Computed values

1. hydroxylated β-Ga2O3(010), with 5.8 terminal OH and 5.8 bridging OH per nm², after replacing 8.7 OH per nm² by Br, 1.37 nm² cell: r2SCAN+rVV10 (remark: a rebuilt layer, which a real surface needn't reach) shift of the vacuum level from the unmodified surface, relative to the potential deep in the slab 1.84 eV
2. regular Si-O bond near the a-SiO$_{2}$/a-InGaZnO$_{4}$ interface, 0.1 Å into the amorphous InGaZnO4 from interface 2, total charge 0, reaction: Si-O + H2 → Si-H + H-O: r2SCAN meta-GGA (remark: one path at one site in one model; an end point may not be fully relaxed; more than one step, with one saddle converged; the path dips below its start; not checked against measurements) forward reaction barrier 1.80 eV
3. reaction Ir(CH3C(O)CC(CH3)O)(acac)2* → Ir(acac)2* + CH3C(O)CC(CH3)O* on Ir(211), acac: acetylacetonate: optB88-vdW//rev-vdW-DF2 (remark: the same calculation in rev-vdW-DF2 missed its lab check; the barrier may be too low, as DFT didn't follow the whole path) activation energy from the adsorbed reactant 0.43 eV
4. regular Zn-O bond near the a-HfO$_{2}$/a-InGaZn$_{4}$O$_{7}$ interface, 0.2 Å into the amorphous HfO2 from interface 1, total charge 0, reaction: among the atoms of Zn-O + HF, a step that breaks Zn-O, Zn-O, Hf-O, Hf-F, Hf-O, Hf-O, Hf-F, Hf-O and O-H and forms Ga-O, Hf-O, Hf-O, Hf-O, Hf-F, Hf-F and O-H: HISS (remark: one path at one site in one model; a more direct path may be much lower; not checked against measurements) forward reaction barrier 1.61 eV, backward barrier 1.35 eV
5. InGaZnO$_{4}$ (#10), $\mathrm{V_{O}}$ center, cation-ordered model, O sublattice site surrounded by 3 In + 1 Zn at 2.12 Å on average, spin moment 1 μB at charge +1 and 0 μB at charge 0, higher-energy local minimum at charge 0: DD-r2SCAN (remark: one charge is never the lowest (negative U)) generalized coordinate change ΔQ, charge states +1/0 5.92 amu^½ Å, largest atomic displacement between the +1 and 0 charge states 0.61 Å
6. reaction Ru(EtCp)(dmpd)* → Ru(EtCp)* + dmpd* on Ru(0001), dmpd: 2,4-dimethylpentadienyl: rev-vdW-DF2 (remark: this method missed its lab check; only an estimate, as no saddle converged) apparent activation barrier, referenced to the gas-phase reactant -0.72 eV
7. the reaction cyclo[CH(CH2CH3)CH2CH2CH2CH2]* → cyclo[C(CH2CH3)CH2CH2CH2CH2]* + H* on Ni-terminated δ-Ni2Si(100) (axes b < a < c): harmonic transition-state theory on r2SCAN+rVV10//rev-vdW-DF2 (remark: the same calculation in rev-vdW-DF2 missed its lab check on barriers) log10 k$_{f}$(200 °C) in s⁻¹ 4.2, log10 k$_{f}$(300 °C) in s⁻¹ 5.6, log10 k$_{f}$(400 °C) in s⁻¹ 6.5, log10 of the reverse reaction rate per site in s⁻¹ at unit coverages and 300 °C 7.4, reactive sticking coefficient at 300 °C (log10) -2.4
8. Ge–Ge bond cleavage by water in the Ge cluster model Ge(GeH$_{3}$)$_{3}$-GeH$_{3}$ in the aqueous phase, in neat water with 3 additional explicit waters, direct route without adduct formation: ωB97M-V/SMD//B3LYP-D4 (remark: this method missed its lab check; in ωB97M-V/SMD it lies below a neighboring minimum, so is no barrier from that side) relative Gibbs energy of TS2 (hydrogen transfer, 25 °C, separated reactants as zero) 164.8 kJ mol⁻¹, ΔG(TS3, H transfer) vs. separated reactants at 25 °C 158.5 kJ mol⁻¹
9. dissociation of adsorbed Si$_{2}$H$_{6}$ into 2 adsorbed SiH$_{3}$ on Mo(110) at a Br precoverage of 3.6 nm⁻², simulation cell of 1.12 nm² in the surface plane: harmonic transition-state theory on r2SCAN+rVV10//rev-vdW-DF2 (remark: the same calculation in rev-vdW-DF2 missed its lab check on clean surfaces' barriers; it may split as it lands; only an estimate, as no saddle converged; further bonds break past the saddle) log10 k$_{f}$(200 °C) in s⁻¹ 13.0, log10 k$_{f}$(300 °C) in s⁻¹ 12.9, log10 k$_{f}$(400 °C) in s⁻¹ 12.7
10. bixbyite In$_{2}$O$_{3}$, $\mathrm{N_{O}}$-$\mathrm{N_{O}}$ associate, most stable geometry for each charge state: DD-r2SCAN (remark: the supercell may bias an open shell's anisotropy; not checked against measurements) algebraically smallest eigenvalue of P$_{ij}$, the elastic dipole tensor, in the +1 charge state with E$_{F}$ at the valence-band edge (positive if the crystal expands) -1.7 eV, elastic dipole P$_{mid}$ (intermediate eigenvalue, positive for outward expansion of the crystal), charge +1, E$_{F}$ = VBM 5.6 eV, highest principal component of the elastic dipole tensor, P$_{max}$ (charge state +1, Fermi level at the valence band maximum, positive for expansion of the host) 9.5 eV
11. amorphous 1:3:2 indium-gallium-zinc oxide, O atom (bonded to 2 Ga and 1 Zn; 3.19 Å from the defect) at interstitial H (charge -1; as a hydroxyl; nearest metals Zn at 2.4 Å, In at 2.7 Å, Ga at 2.7 Å, Zn at 2.7 Å and In at 2.8 Å): HSE06 on r2SCAN geometries (remark: such values missed their lab check; a learned potential made the glass; metals trap two of the electrons, and in HSE06 such forms are almost never as stable as charge +1; includes a lasting rearrangement of the glass; the sign means little, as η is near 1) C_Q (e²qQ/h) of ¹⁷O -4.01 MHz
12. Sr$_{4}$Ti$_{3}$O$_{10}$ in the Ruddlesden-Popper structure, (001) film at +3% biaxial strain, space group Aea2: r2SCAN+rVV10 (remark: not checked against measurements; the Ruddlesden-Popper cell can't hold tilts that may lower it) average distance from Sr to its bonded neighbors 2.709 Å, shortest Sr bond length 2.451 Å, effective coordination number (ECN) of strontium 9.6, maximum displacement of strontium atoms from their ideal sites 0.15 Å, average distance from Ti to its bonded neighbors 1.946 Å, shortest Ti bond length 1.871 Å
13. amorphous SiO$_{2}$ with an areal OH density of 4.1 groups/nm², reaction O-H* + O-GaMe2* → (O)2GaMe* + CH4 (later ligand exchange; following O-H* + GaMe3 → O-GaMe2* + CH4; the grafted Ga is bonded to one O and one OH of the surface), 1.45 nm² slab cell: rev-vdW-DF2//r2SCAN+rVV10 (remark: not checked against measurements; one patch of a glass that a learned potential made) overall reaction energy, products separated -0.06 eV, energy of reaction to the separated products, best of the sites examined -0.17 eV, pre-desorption reaction energy (to adsorbed products) -0.21 eV, desorption energy of the volatile product 0.15 eV
14. amorphous In-Ga oxide (In:Ga = 1:1), nearest metal to an H on metal at an O vacancy holding two H (charge +2): LAK ΔSCF on r2SCAN geometries (remark: not checked against measurements; a learned potential made the glass; without the cell's charged background, about 0.2 eV higher per unit of positive charge; some sites aren't minima in HSE06) ΔE$_{B}$(Ga 2p) relative to the Ga average in the defect-free film (mean of 4 sites where the atom is Ga) 0.32 eV, Ga 2p XPS binding-energy shift from the element's average in the defect-free film (lowest of 4 sites occupied by Ga) 0.11 eV, highest Ga 2p core-level shift among 4 Ga sites, relative to the mean Ga 2p binding energy of the defect-free film 0.77 eV
15. amorphous Si$_{3}$N$_{4}$ surface with 4.3 NH$_{2}$ nm⁻² and 4.3 NH nm⁻², reaction N-H* + Hf(MeCp)2Me2 → N-Hf(MeCp)2Me* + CH4 (Hf(MeCp)2Me2 = dimethylbis(methylcyclopentadienyl)hafnium) at a full inhibitor layer of acetylacetone (enol) (bound by Hacac + NH2* → C5H7O2* + NH3; 3.4 per nm²), less one molecule per cell,, 1.16 nm² periodic slab, gas held at 10 Pa: transition-state theory on r2SCAN+rVV10 (remark: not checked against measurements; its edge-sharing tetrahedra may be unusually reactive; one patch of a glass that a learned potential made; the slab has a lower form; with estimated vibrations) Arrhenius activation energy of the surface reaction starting from the adsorbed state at 250 °C 2.45 eV, lg(A/s⁻¹) for the forward reaction of the adsorbed reactant, T = 250 °C 11.3, log10 of the rate constant from the adsorbed state in s⁻¹ at 250 °C -12.4, log10 of the reaction probability per surface collision at 250 °C -23.1
16. ZnO:Nb (P63mc, [Nb] = 1.2×10²¹ cm⁻³, 2.78% of Zn sites), periodic array of neutral dopants, at the undoped r2SCAN lattice, site symmetry m: r2SCAN meta-GGA (remark: not checked against measurements; another form is close in energy, and other methods may prefer it) mean normal strain (ε$_{xx}$ + ε$_{yy}$ + ε$_{zz}$)/3 on freeing the cell 0.367 %, fractional change in the c lattice constant if the supercell were relaxed -0.178 %, relative change in lattice parameter perpendicular to c at zero stress 0.639 %, Δa/a per unit doping concentration 3.12 Å³, computed strain-induced band-gap shift (dopant lattice strain only) -0.006 eV